crystal; case; theory; remark; In 3d5/2 binding energy (referenced to the vacuum level of the adsorbate-free surface, calibrated to one measured line) [eV]
hydroxylated bixbyite In₂O₃(111) surface with 3.4 bridging OH groups per nm²; "surface In atom (bonded to 5 O, and to N of the adsorbate; 1.6 Å below the adsorbate-free surface's top heavy atom) beside the adsorbed product of the step O-H* + SiH(NMe2)3 → O-SiH(NMe2)2* + HNMe2, areal coverage of 0.56 per square nanometer"; PBEsol ΔSCF on r²SCAN+rVV10 geometries; "its lab check passed, but had no case like this; its calibration, in a metal, may not carry over; the product may have lower forms"; 448.40
bare InP(110) surface; "surface In atom (bonded to 3 P, and to O of the adsorbate; 0.5 Å below the adsorbate-free surface's top heavy atom) beside intact adsorbed H2O, areal coverage of 0.68 per square nanometer"; PBEsol ΔSCF on r²SCAN+rVV10 geometries; "its lab check passed, but had no case like this; its calibration, in a metal, may not carry over"; 449.25